Simulation summary

We ran r2SCAN on HSE06 geometries on the sodium–sodium complex (Na_Mg–Na_Mg) in cubic magnesium monoxide (Fm-3m) (charge 0, spin 1, about D2h symmetry, nucleus: Na with 6 O at 2.20 to 2.30 Å, part of the defect, 2.3 Å from the atom with the most spin, mean of 2 alike) (remark: HSE06, which gave the structure, may spread the hole too far; the isotropic part lacks core polarization) and found that its ²³Na isotropic hyperfine coupling constant is -6.51 MHz and its anisotropic ²³Na hyperfine constant b (A∥ = a + 2b) is -1.04 MHz.